Computed values

Compound, Space group, Theory, Result
Ba4Zn2In, No. 166, DFT (PBEsol), density of states within about 0.2 eV of the Fermi level 0.925 states/eV per atom; shear modulus (Hill average) 10.61 GPa; Young's modulus (Hill average) 26.38 GPa; elastic constant C11 31.74 GPa; elastic constant C12 14.88 GPa; elastic constant C13 6.77 GPa
CaCoS2O8, No. 12, PBE0-1/3, calculated widest gap near the Fermi level 7.437 eV; calculated gap between filled and empty levels 7.437 eV; largest spin moment on one atom 2.731 μB